Calculated properties

formula, system, functional, remark, principal ²⁷Al hyperfine value (smallest in size) [MHz], principal ²⁷Al hyperfine value (middle in size) [MHz], principal ²⁷Al hyperfine value (largest in size) [MHz]
2H-aluminum nitride, "complex of yttrium incorporated on the aluminum sublattice and an aluminum monovacancy, charge -1, spin 1, about Cs symmetry, nucleus: Al with 4 N at 1.86 to 1.89 Å, 1.86 Å from the atom with the most spin, mean of 2 alike", DFT-HSE06, the isotropic part lacks core polarization, -13.3, -14.5, -14.6